Calculated properties

* Co solute at the Σ19(331)[1-10] STGB in fcc Cu, substituting for Cu, 0.9 solute atoms per nm²: PBEsol + Landauer transport (remark: the same calculation in r2SCAN missed its lab check on pure metals' clean boundaries; the solute hardly binds there; the solute's site lies off the boundary plane; what a magnetic solute adds depends strongly on the functional; may not be converged) specific resistance, ↑ spin channel only 0.513 fΩ m², RA_↓ 0.824 fΩ m²
* manganese at the symmetric [1-10] tilt boundary Σ3 (112) of fcc rhodium, substituting for Rh, 2.83 solute atoms per nm²: r2SCAN + Landauer transport (remark: this method missed its lab check on pure metals' clean boundaries; the solute hardly binds there; the solute's site lies off the boundary plane; what a magnetic solute adds depends strongly on the functional; may not be converged) specific resistance, ↑ spin channel only 0.913 fΩ m², RA_↓ 1.00 fΩ m²
* Co_Ni substitution at the Σ3 (111)[1-10] STGB in CsCl-type NiAl, 3.52 solute atoms per nm²: LDA + Landauer transport (remark: the same calculation in r2SCAN missed its lab check on pure metals' clean boundaries; what a magnetic solute adds depends strongly on the functional; the functionals differ on the solute's moment; may not be converged; its magnetic state is unsure) specific resistance, ↑ spin channel only 1.56 fΩ m², RA_↓ 1.56 fΩ m²
* fcc Rh(111) leads across roughly 10 Å of liquid-quenched Ti2ON, the lowest in energy of 3 small samples, listed from the bottom up, close-packed rows parallel, the two leads aligned: LDA + Landauer transport (remark: the same calculation in r2SCAN missed its lab check on sharp joins of pure metals; a learned potential made the glass; its magnetic state is unsure) specific resistance, ↑ spin channel only 9.36 fΩ m², RA_↓ 9.36 fΩ m²